First-principles data

Ni2IrPt2AgAu (Cmmm) by r²SCAN+rVV10 => volume 14.2 Å³/atom
ScTiFe4 (F-43m), (211) surface by r2SCAN => E_surf 2.42 J m-2